Ni₆ScP₄ (P6̄m2) / DFT (PBEsol) / E_f -0.78 eV per atom